Calculated properties

We ran ωB97X-D3(BJ) on gaseous ZnH2 (name: zinc dihydride) and found that its zinc–hydrogen distance (centre to ligand) is 1.542 Å and its angle H-Zn-H is 180 degrees.
When gaseous ZnH(iPr) is calculated with PBE0-D3(BJ), the interatomic distance between the central zinc atom and the hydrogen atom of the ligand is 1.531 Å, the interatomic distance between the central zinc atom and the carbon atom of the ligand is 1.952 Å, the IAO net atomic charge on the central zinc atom is 1.07 e and the Q<sub>Bader</sub> of the central Zn is 0.76 e.
When gaseous ZnH(iBu) is calculated with PBE0-D3(BJ), the interatomic distance between the central zinc atom and the hydrogen atom of the ligand is 1.530 Å, the interatomic distance between the central zinc atom and the carbon atom of the ligand is 1.944 Å, the IAO net atomic charge on the central zinc atom is 1.08 e and the Q<sub>Bader</sub> of the central Zn is 0.76 e.
When gaseous [ZnHCl]2 is calculated with PBE0-D3(BJ), the interatomic distance between the central zinc atom and the hydrogen atom of the ligand is 1.520 Å, the interatomic distance between the central zinc atom and the chlorine atom of the ligand is 2.306 Å, the IAO net atomic charge on the central zinc atom is 1.19 e, the Q<sub>Bader</sub> of the central Zn is 0.93 e and the d(M···M), M = central atom is 3.212 Å.
We ran ωB97X-D3(BJ) on gaseous ZnH⁺ (singlet, cation of: zinc monohydride) and found that its Zn–H separation is 1.526 Å.